DFT results

A C substitutional on N (site 2 of 6) in monoclinic ordered In0.5Al0.5N (Cm, monoclinic) (1/18 substitution) was studied in hybrid DFT (HSE06), where its calculated energy gap between occupied and unoccupied states equals 1.006 eV, its total spin moment per cell equals 1 Bohr magnetons and its highest spin moment of any atom equals 0.414 Bohr magnetons.
Within PBEsol+U, a Cu substitutional on Mg in monoclinic Mg1 O3 Si1 (C2/m, monoclinic) (1/6 substitution) is found to have a calculated energy gap between occupied and unoccupied states of 1.887 eV.
A neutral Ge self-interstitial in monoclinic Ge4 N4 O1 S1 (Cm, monoclinic) (30 atoms per supercell) was studied in PBE0, where its calculated energy gap between occupied and unoccupied states equals 2.854 eV.
Within DFT (r2SCAN), a neutral Se-site vacancy (site 1 of 5) in trigonal S1 Se5 Zn6 (P3m1, trigonal) (48 atoms per supercell) is found to have a calculated energy gap between occupied and unoccupied states of 1.570 eV.
Within hybrid DFT (HSE06), a neutral Mo-site vacancy (site 2 of 3) in orthorhombic ordered W0.25Mo0.75S2 (Pmm2, orthorhombic) (24 atoms per supercell) (remark: doubtful: the moment doesn't fit the electron count, so bands are partly filled on this k-mesh) is found to have a calculated energy gap between occupied and unoccupied states of 0.000 eV, a total spin moment per cell of 1.5 Bohr magnetons and a highest spin moment of any atom of 0.184 Bohr magnetons.
An As substitutional on Te (site 2 of 3) in monoclinic ordered Sn0.75Ge0.25Te (Cm, monoclinic) (biaxial ε∥ = +1.2% in (10-10) ({211} in cubic indices), 25% As) was studied in SCAN, where its calculated energy gap between occupied and unoccupied states equals 0.000 eV.
Nb substituting for Hf (site 2 of 2) in Hf2ZrS3Se3 (P3m1) (12.5% Nb) was studied in PBE+D3(BJ), where its calculated energy gap between occupied and unoccupied states equals 0.000 eV.
A neutral Te-site vacancy (6-fold site) in rhombohedral Bi2 Te3 (R-3m, rhombohedral) (35-atom simulation cell, -2.25% equibiaxial strain parallel to (0001)) was studied in PBE+D3(BJ), where its calculated energy gap between occupied and unoccupied states equals 0.000 eV.
Within DFT (LDA), monoclinic ordered Hg0.5Cd0.5S (Cm, monoclinic) is found to have a calculated energy gap between occupied and unoccupied states of 0.039 eV.
Within DFT (LDA), a Hg substitutional on In (site 1 of 3) in trigonal Ga1 In3 Se2 Te2 (P3m1, trigonal) (doped with 16.7% mercury) is found to have a calculated energy gap between occupied and unoccupied states of 0.000 eV.
orthorhombic Ge1 O7 P1 Sn3 (Pmm2, orthorhombic) (far configuration) was studied in SCAN, where its calculated energy gap between occupied and unoccupied states equals 0.000 eV.
Within rev-vdW-DF2, a neutral single vacancy in t-Te (27 atoms per supercell) is found to have a calculated energy gap between occupied and unoccupied states of 0.000 eV.
Within rSCAN, a neutral Ge-site vacancy (site 2 of 2) in rhombohedral ordered Ge0.4Si0.6 (R-3m, rhombohedral) (30 atoms per supercell) is found to have a calculated energy gap between occupied and unoccupied states of 0.000 eV.
A Pb substitutional on In (next to 4 Sb) in monoclinic Ga3 In3 P2 Sb4 (P2, monoclinic) (1/6 substitution) was studied in revTPSS, where its calculated energy gap between occupied and unoccupied states equals 0.000 eV.
A Sb substitutional on Se in tetragonal I2 Li4 Pb1 Se2 (P4/mmm, tetragonal) (doped with 25% antimony) was studied in r2SCAN+D3(BJ), where its calculated energy gap between occupied and unoccupied states equals 0.724 eV.
trigonal Cd1 I1 Mg1 P1 (P3m1, trigonal) (ε_biaxial = -1%, strain plane (0001) in the ordered-cell basis) was studied in DFT-PBE, where its calculated energy gap between occupied and unoccupied states equals 0.389 eV.
Within DFT-PBEsol, tetragonal Ba2 Hg1 O4 Zn1 (P4/mmm, tetragonal) (ε_biaxial = +2%, strain plane (001) in the ordered-cell basis) is found to have a calculated energy gap between occupied and unoccupied states of 0.000 eV.
An Ir substitutional on Pd in rhombohedral Br6 Ca1 Pd1 (R-3, rhombohedral) (1/4 substitution) was studied in hybrid DFT (HSE06), where its calculated energy gap between occupied and unoccupied states equals 0.900 eV, its total spin moment per cell equals 1 Bohr magnetons and its highest spin moment of any atom equals 0.609 Bohr magnetons.
Within PW91, an Au substitutional on Cd in rhombohedral Cd1 Pb1 Se1 Te1 (R3m, rhombohedral) (-0.5% equibiaxial strain parallel to (0001), Au doping level 14.3%) is found to have a calculated energy gap between occupied and unoccupied states of 0.000 eV.
Within RPBE, rhombohedral Al1 In1 P1 Sb1 (R3m, rhombohedral) is found to have a calculated energy gap between occupied and unoccupied states of 0.086 eV and a calculated widest band gap in the vicinity of the Fermi level of 0.254 eV.
A substitutional In impurity in trigonal Ge (P-3m1, trigonal) (-2% biaxial strain in the (0001) plane, 1/36 doping) was studied in rev-vdW-DF2, where its calculated energy gap between occupied and unoccupied states equals 0.000 eV.
Within DFT (r2SCAN), triclinic ordered Ta0.5Nb0.5P (P1, triclinic) is found to have a calculated energy gap between occupied and unoccupied states of 0.000 eV.
Within DFT (LDA), an I substitutional on Se in beta-InSe (P63/mmc, hexagonal) (1/16 substitution) is found to have a calculated energy gap between occupied and unoccupied states of 0.000 eV.
monoclinic Al4 As3 Ga1 Sb2 (Cm, monoclinic) was studied in DFT-PBEsol, where its calculated energy gap between occupied and unoccupied states equals 0.049 eV.